{"compound": "Cr4Al", "space_group": "I4/m, tetragonal", "method": "OFR2", "formation enthalpy [eV/atom]": 0.0}